Calculated properties

Q: What does r²SCAN ΔSCF on r²SCAN+rVV10 geometries give for a Si atom (in C3H7Si; bonded to 3 C, and to 4 Ti of the surface) of reacted SiMe3Cl (split into C3H7Si (on Ti), 2 × H (on Ti) and Cl (on Ti)) on uncovered (0001) face of titanium (coverage 0.84 per nm²) (remark: not checked against measurements; other products may be lower)?
A: The vacuum-referenced Si 2p3/2 binding-energy shift (work function of the adsorbate-free surface added) vs. Si bonded to 3 C and Cl in gas-phase trimethylsilyl chloride is -2.37 eV, the initial-state part of the Si 2p3/2 shift (relative to Si bonded to 3 C and Cl in gaseous SiMe3Cl, after adding the adsorbate-free surface's work function) is 0.61 eV and the final-state (screening) part of the Si 2p3/2 shift (relative to Si bonded to 3 C and Cl in gaseous SiMe3Cl, after adding the adsorbate-free surface's work function) is -2.98 eV.

Task: estimate the HSE06 ΔSCF on r²SCAN+rVV10 geometries result for a Si atom (in Cl2HSi; bonded to H and 2 Cl, and to N of the surface) of reacted SiHCl3 (split into Cl2HSi (on N and Si) and Cl (on Si)) on bare β-Si3N4(0001) (coverage 0.67 per nm²) (remark: not checked against measurements; the surface is metastable, as it has a lower form; other products may be lower).
Answer: ΔEb(Si 2p3/2) relative to the Si site with bonds to H and 3 Cl in an isolated SiHCl3 molecule -1.12 eV